PbCrO(BO3) (Pnma), (100) surface, ending in O (out of 3 O) over B, 2 O (out of 3 O) and O by r2SCAN+U => local moment on the chromium atoms nearest the surface 2.34 μ_B
petedunnite (ZnCaSi2O6) by DFT-r2SCAN => first-neighbor distance r(Si–O) 1.59 Å, first-neighbor distance r(Zn–O) 2.07 Å, first-neighbor distance r(Ca–O) 2.33 Å